In2PAs [P-4m2, no. 115] / GW (G0W0 from PBE) / computed E_g (direct): 0.636 eV
double perovskite Cs2AgAsCl6 [Fm-3m] / SevenNet-0 (machine-learned potential) / heat of formation: -1.3 eV/atom
Ga5N2As3 [Imm2, no. 44], at 6 GPa / r²SCAN / V/N: 17 Å³/atom
rutile tin(IV) oxide, +1.5% uniaxial strain along [100] / PW91 / ΔE vs. the undeformed cell: 0.926 meV per atom / σ (uniaxial, tension positive): 1.676 GPa
WMoSe2Te2 [P-6m2, no. 187], +0.75% uniaxial strain along [1-100] / HSE06@PBE / computed E_g (direct): 1.126 eV
CoNi5O6 [P-3m1, no. 164], +2.4% biaxial strain in the (0001) plane / rigid-ion Morse (force field) / ΔE vs. the undeformed cell: 11.86 meV per atom / average in-plane stress (σ_xx + σ_yy)/2 (tensile > 0): 8.226 GPa
Cs2ZrBr3I3 [R3m, no. 160] / r²SCAN / a-axis length: 8.163 Å / length of lattice vector c: 19.67 Å / mass density: 4.290 g/cm3 / mean nearest-neighbor separation: 3.025 Å / shortest bond length from I to its first coordination sphere: 2.891 Å / longest center-to-vertex distance in the I coordination polyhedron: 2.891 Å
YAl2N3 [P-3m1, no. 164] / PBE+D2 / V/N: 13 Å³/atom